crystal; system; functional; remark; energy gained by moving H from an interstitial site 5.7 Å into GaN to the bound site, EF at the gap centre of GaN [eV]; hydrogen binding energy (> 0 if bound) relative to the interstitial 5.7 Å within GaN, EF at the CBM of GaN [eV]
a Ga dangling bond (backed by three N) with added H near the interface of SiO2 on GaN(1-100); 0.7 Å into the GaN from interface 2; r²SCAN; "one site in one model; a lower structure may be missing; not checked against measurements"; 1.04; 2.89